{"formula": "gaseous CF3COMe", "case": "name: 1,1,1-trifluoroacetone", "xc": "binary-encounter-Bethe (BEB) theory on Hartree-Fock orbitals with an ωB97M-V threshold", "remark": "not checked against measurements", "total electron-impact ionization cross section at 12 eV [Å²]": 0.0796, "total electron-impact ionization cross section at 15 eV [Å²]": 0.306, "total electron-impact ionization cross section at 20 eV [Å²]": 1.25, "total electron-impact ionization cross section at 30 eV [Å²]": 4.07, "total electron-impact ionization cross section at 50 eV [Å²]": 7.36, "total electron-impact ionization cross section at 70 eV [Å²]": 8.72}
{"formula": "gaseous CCl2", "case": "name: dichloromethylene", "xc": "binary-encounter-Bethe (BEB) theory on Hartree-Fock orbitals with an ωB97M-V threshold", "remark": "not checked against measurements", "total electron-impact ionization cross section at 12 eV [Å²]": 0.255, "total electron-impact ionization cross section at 15 eV [Å²]": 0.940, "total electron-impact ionization cross section at 20 eV [Å²]": 2.70, "total electron-impact ionization cross section at 30 eV [Å²]": 5.26, "total electron-impact ionization cross section at 50 eV [Å²]": 7.38, "total electron-impact ionization cross section at 70 eV [Å²]": 7.82}
{"formula": "gaseous AsO2I", "case": "name: iododioxoarsenic", "xc": "binary-encounter-Bethe (BEB) theory on Hartree-Fock orbitals with an ωB97M-V threshold", "remark": "not checked against measurements", "total electron-impact ionization cross section at 12 eV [Å²]": 0.156, "total electron-impact ionization cross section at 15 eV [Å²]": 1.20, "total electron-impact ionization cross section at 20 eV [Å²]": 3.39, "total electron-impact ionization cross section at 30 eV [Å²]": 6.48, "total electron-impact ionization cross section at 50 eV [Å²]": 9.02, "total electron-impact ionization cross section at 70 eV [Å²]": 9.60}
{"formula": "gaseous MgFCl", "case": "name: chlorofluoromagnesium", "xc": "binary-encounter-Bethe (BEB) theory on Hartree-Fock orbitals with an ωB97M-V threshold", "remark": "not checked against measurements", "total electron-impact ionization cross section at 12 eV [Å²]": 0.0272, "total electron-impact ionization cross section at 15 eV [Å²]": 0.795, "total electron-impact ionization cross section at 20 eV [Å²]": 2.38, "total electron-impact ionization cross section at 30 eV [Å²]": 4.44, "total electron-impact ionization cross section at 50 eV [Å²]": 6.08, "total electron-impact ionization cross section at 70 eV [Å²]": 6.44}
{"formula": "gaseous SiH3(OMe)", "case": "name: methoxysilane", "xc": "binary-encounter-Bethe (BEB) theory on Hartree-Fock orbitals with an ωB97M-V threshold", "remark": "not checked against measurements", "total electron-impact ionization cross section at 12 eV [Å²]": 0.134, "total electron-impact ionization cross section at 15 eV [Å²]": 0.794, "total electron-impact ionization cross section at 20 eV [Å²]": 2.47, "total electron-impact ionization cross section at 30 eV [Å²]": 5.28, "total electron-impact ionization cross section at 50 eV [Å²]": 7.62, "total electron-impact ionization cross section at 70 eV [Å²]": 8.17}
{"formula": "gaseous AsClBr2", "case": "name: dibromochloroarsine", "xc": "binary-encounter-Bethe (BEB) theory on Hartree-Fock orbitals with an ωB97M-V threshold", "remark": "not checked against measurements", "total electron-impact ionization cross section at 12 eV [Å²]": 0.411, "total electron-impact ionization cross section at 15 eV [Å²]": 2.38, "total electron-impact ionization cross section at 20 eV [Å²]": 6.11, "total electron-impact ionization cross section at 30 eV [Å²]": 10.6, "total electron-impact ionization cross section at 50 eV [Å²]": 13.8, "total electron-impact ionization cross section at 70 eV [Å²]": 14.1}
{"formula": "gaseous MoO2Cl2(py)", "case": "name: dichlorodioxo(pyridine)molybdenum", "xc": "binary-encounter-Bethe (BEB) theory on Hartree-Fock orbitals with an ωB97M-V threshold", "remark": "not checked against measurements; Hartree-Fock's electronic state may differ from DFT's", "total electron-impact ionization cross section at 12 eV [Å²]": 0.270, "total electron-impact ionization cross section at 15 eV [Å²]": 2.17, "total electron-impact ionization cross section at 20 eV [Å²]": 6.76, "total electron-impact ionization cross section at 30 eV [Å²]": 14.1, "total electron-impact ionization cross section at 50 eV [Å²]": 20.8, "total electron-impact ionization cross section at 70 eV [Å²]": 22.7}
{"formula": "gaseous FeCl2", "case": "name: iron dichloride", "xc": "binary-encounter-Bethe (BEB) theory on Hartree-Fock orbitals with an ωB97M-V threshold", "remark": "not checked against measurements; Hartree-Fock's electronic state may differ from DFT's", "total electron-impact ionization cross section at 12 eV [Å²]": 0.171, "total electron-impact ionization cross section at 15 eV [Å²]": 1.38, "total electron-impact ionization cross section at 20 eV [Å²]": 3.71, "total electron-impact ionization cross section at 30 eV [Å²]": 6.65, "total electron-impact ionization cross section at 50 eV [Å²]": 8.98, "total electron-impact ionization cross section at 70 eV [Å²]": 9.41}
{"formula": "gaseous AlCl3(thf)", "case": "name: trichloro(tetrahydrofuran)aluminium", "xc": "binary-encounter-Bethe (BEB) theory on Hartree-Fock orbitals with an ωB97M-V threshold", "remark": "not checked against measurements", "total electron-impact ionization cross section at 12 eV [Å²]": 0.171, "total electron-impact ionization cross section at 15 eV [Å²]": 2.23, "total electron-impact ionization cross section at 20 eV [Å²]": 7.13, "total electron-impact ionization cross section at 30 eV [Å²]": 14.3, "total electron-impact ionization cross section at 50 eV [Å²]": 20.5, "total electron-impact ionization cross section at 70 eV [Å²]": 21.9}
{"formula": "gaseous SiH3Me", "case": "name: methylsilane", "xc": "binary-encounter-Bethe (BEB) theory on Hartree-Fock orbitals with an ωB97M-V threshold", "remark": "not checked against measurements", "total electron-impact ionization cross section at 12 eV [Å²]": 0.0318, "total electron-impact ionization cross section at 15 eV [Å²]": 0.805, "total electron-impact ionization cross section at 20 eV [Å²]": 2.65, "total electron-impact ionization cross section at 30 eV [Å²]": 5.24, "total electron-impact ionization cross section at 50 eV [Å²]": 7.08, "total electron-impact ionization cross section at 70 eV [Å²]": 7.30}
{"formula": "gaseous CuBr2", "case": "name: copper dibromide", "xc": "binary-encounter-Bethe (BEB) theory on Hartree-Fock orbitals with an ωB97M-V threshold", "remark": "not checked against measurements; Hartree-Fock's electronic state may differ from DFT's", "total electron-impact ionization cross section at 12 eV [Å²]": 0.672, "total electron-impact ionization cross section at 15 eV [Å²]": 2.58, "total electron-impact ionization cross section at 20 eV [Å²]": 5.33, "total electron-impact ionization cross section at 30 eV [Å²]": 8.50, "total electron-impact ionization cross section at 50 eV [Å²]": 10.7, "total electron-impact ionization cross section at 70 eV [Å²]": 10.9}
{"formula": "gaseous ZrF4(AsH3)", "case": "name: (arsine)tetrafluorozirconium", "xc": "binary-encounter-Bethe (BEB) theory on Hartree-Fock orbitals with an ωB97M-V threshold", "remark": "not checked against measurements; Hartree-Fock's electronic state may differ from DFT's", "total electron-impact ionization cross section at 12 eV [Å²]": 0.0722, "total electron-impact ionization cross section at 15 eV [Å²]": 0.451, "total electron-impact ionization cross section at 20 eV [Å²]": 2.18, "total electron-impact ionization cross section at 30 eV [Å²]": 5.83, "total electron-impact ionization cross section at 50 eV [Å²]": 9.32, "total electron-impact ionization cross section at 70 eV [Å²]": 10.6}
{"formula": "gaseous GeCl(OEt)", "case": "name: chloro(ethoxo)germanium", "xc": "binary-encounter-Bethe (BEB) theory on Hartree-Fock orbitals with an ωB97M-V threshold", "remark": "not checked against measurements", "total electron-impact ionization cross section at 12 eV [Å²]": 0.283, "total electron-impact ionization cross section at 15 eV [Å²]": 1.59, "total electron-impact ionization cross section at 20 eV [Å²]": 4.45, "total electron-impact ionization cross section at 30 eV [Å²]": 8.64, "total electron-impact ionization cross section at 50 eV [Å²]": 12.1, "total electron-impact ionization cross section at 70 eV [Å²]": 12.9}
{"formula": "gaseous WF5(SH)", "case": "name: pentafluoro(sulfanyl)tungsten", "xc": "binary-encounter-Bethe (BEB) theory on Hartree-Fock orbitals with an ωB97M-V threshold", "remark": "not checked against measurements; Hartree-Fock's electronic state may differ from DFT's", "total electron-impact ionization cross section at 12 eV [Å²]": 0.122, "total electron-impact ionization cross section at 15 eV [Å²]": 0.592, "total electron-impact ionization cross section at 20 eV [Å²]": 1.74, "total electron-impact ionization cross section at 30 eV [Å²]": 5.10, "total electron-impact ionization cross section at 50 eV [Å²]": 8.76, "total electron-impact ionization cross section at 70 eV [Å²]": 10.2}
{"formula": "gaseous MnOCl", "case": "name: chlorooxomanganese", "xc": "binary-encounter-Bethe (BEB) theory on Hartree-Fock orbitals with an ωB97M-V threshold", "remark": "not checked against measurements; its ionization threshold is unsure; Hartree-Fock's electronic state may differ from DFT's; spin-contaminated", "total electron-impact ionization cross section at 12 eV [Å²]": 0.0642, "total electron-impact ionization cross section at 15 eV [Å²]": 0.901, "total electron-impact ionization cross section at 20 eV [Å²]": 2.53, "total electron-impact ionization cross section at 30 eV [Å²]": 4.81, "total electron-impact ionization cross section at 50 eV [Å²]": 6.80, "total electron-impact ionization cross section at 70 eV [Å²]": 7.33}
{"formula": "gaseous SnF2Br", "case": "name: bromodifluorotin", "xc": "binary-encounter-Bethe (BEB) theory on Hartree-Fock orbitals with an ωB97M-V threshold", "remark": "not checked against measurements", "total electron-impact ionization cross section at 12 eV [Å²]": 0.131, "total electron-impact ionization cross section at 15 eV [Å²]": 0.931, "total electron-impact ionization cross section at 20 eV [Å²]": 2.66, "total electron-impact ionization cross section at 30 eV [Å²]": 5.41, "total electron-impact ionization cross section at 50 eV [Å²]": 7.74, "total electron-impact ionization cross section at 70 eV [Å²]": 8.36}
{"formula": "gaseous PH2(OMe)", "case": "name: methoxyphosphine", "xc": "binary-encounter-Bethe (BEB) theory on Hartree-Fock orbitals with an ωB97M-V threshold", "remark": "not checked against measurements", "total electron-impact ionization cross section at 12 eV [Å²]": 0.343, "total electron-impact ionization cross section at 15 eV [Å²]": 1.11, "total electron-impact ionization cross section at 20 eV [Å²]": 2.77, "total electron-impact ionization cross section at 30 eV [Å²]": 5.41, "total electron-impact ionization cross section at 50 eV [Å²]": 7.63, "total electron-impact ionization cross section at 70 eV [Å²]": 8.13}
{"formula": "gaseous H2S2", "case": "name: disulfane", "xc": "binary-encounter-Bethe (BEB) theory on Hartree-Fock orbitals with an ωB97M-V threshold", "remark": "not checked against measurements", "total electron-impact ionization cross section at 12 eV [Å²]": 0.692, "total electron-impact ionization cross section at 15 eV [Å²]": 1.82, "total electron-impact ionization cross section at 20 eV [Å²]": 3.83, "total electron-impact ionization cross section at 30 eV [Å²]": 6.28, "total electron-impact ionization cross section at 50 eV [Å²]": 7.98, "total electron-impact ionization cross section at 70 eV [Å²]": 8.07}
{"formula": "gaseous Ti(OH)4", "case": "name: tetrahydroxotitanium", "xc": "binary-encounter-Bethe (BEB) theory on Hartree-Fock orbitals with an ωB97M-V threshold", "remark": "not checked against measurements; Hartree-Fock's electronic state may differ from DFT's", "total electron-impact ionization cross section at 12 eV [Å²]": 0.106, "total electron-impact ionization cross section at 15 eV [Å²]": 0.785, "total electron-impact ionization cross section at 20 eV [Å²]": 2.70, "total electron-impact ionization cross section at 30 eV [Å²]": 5.93, "total electron-impact ionization cross section at 50 eV [Å²]": 9.00, "total electron-impact ionization cross section at 70 eV [Å²]": 10.1}
{"formula": "gaseous GaBr3(SMe2)", "case": "name: tribromo(dimethyl sulfide)gallium", "xc": "binary-encounter-Bethe (BEB) theory on Hartree-Fock orbitals with an ωB97M-V threshold", "remark": "not checked against measurements", "total electron-impact ionization cross section at 12 eV [Å²]": 0.927, "total electron-impact ionization cross section at 15 eV [Å²]": 4.17, "total electron-impact ionization cross section at 20 eV [Å²]": 9.64, "total electron-impact ionization cross section at 30 eV [Å²]": 16.8, "total electron-impact ionization cross section at 50 eV [Å²]": 22.2, "total electron-impact ionization cross section at 70 eV [Å²]": 22.9}
{"formula": "gaseous AsO2H", "case": "name: hydridodioxoarsenic", "xc": "binary-encounter-Bethe (BEB) theory on Hartree-Fock orbitals with an ωB97M-V threshold", "remark": "not checked against measurements", "total electron-impact ionization cross section at 12 eV [Å²]": 0.0120, "total electron-impact ionization cross section at 15 eV [Å²]": 0.331, "total electron-impact ionization cross section at 20 eV [Å²]": 1.48, "total electron-impact ionization cross section at 30 eV [Å²]": 3.40, "total electron-impact ionization cross section at 50 eV [Å²]": 5.22, "total electron-impact ionization cross section at 70 eV [Å²]": 5.82}
{"formula": "gaseous Ta(vinyl)F4", "case": "name: tetrafluoro(vinyl)tantalum", "xc": "binary-encounter-Bethe (BEB) theory on Hartree-Fock orbitals with an ωB97M-V threshold", "remark": "not checked against measurements; Hartree-Fock's electronic state may differ from DFT's", "total electron-impact ionization cross section at 12 eV [Å²]": 0.101, "total electron-impact ionization cross section at 15 eV [Å²]": 0.587, "total electron-impact ionization cross section at 20 eV [Å²]": 1.88, "total electron-impact ionization cross section at 30 eV [Å²]": 5.40, "total electron-impact ionization cross section at 50 eV [Å²]": 9.05, "total electron-impact ionization cross section at 70 eV [Å²]": 10.5}
{"formula": "gaseous InFI2", "case": "name: fluorodiiodoindium", "xc": "binary-encounter-Bethe (BEB) theory on Hartree-Fock orbitals with an ωB97M-V threshold", "remark": "not checked against measurements", "total electron-impact ionization cross section at 12 eV [Å²]": 0.909, "total electron-impact ionization cross section at 15 eV [Å²]": 3.28, "total electron-impact ionization cross section at 20 eV [Å²]": 6.66, "total electron-impact ionization cross section at 30 eV [Å²]": 10.6, "total electron-impact ionization cross section at 50 eV [Å²]": 13.4, "total electron-impact ionization cross section at 70 eV [Å²]": 13.8}
{"formula": "gaseous c-C5F8", "case": "name: octafluorocyclopentene", "xc": "binary-encounter-Bethe (BEB) theory on Hartree-Fock orbitals with an ωB97M-V threshold", "remark": "not checked against measurements", "total electron-impact ionization cross section at 12 eV [Å²]": 0.0388, "total electron-impact ionization cross section at 15 eV [Å²]": 0.269, "total electron-impact ionization cross section at 20 eV [Å²]": 1.02, "total electron-impact ionization cross section at 30 eV [Å²]": 4.65, "total electron-impact ionization cross section at 50 eV [Å²]": 9.68, "total electron-impact ionization cross section at 70 eV [Å²]": 12.1}